First-principles data

DFT (PBEsol) predicts that Mo4MnFeB4 in P4/m (+1% biaxial strain in the (001) plane) has a lattice constant a of 5.780 Å, a lattice constant c of 3.113 Å, a density of 8.586 g/cm³, a mean distance to the nearest neighbour of 2.132 Å, a shortest distance from Fe to its first shell of neighbours of 2.334 Å and a longest distance from Fe to its first shell of neighbours of 2.334 Å.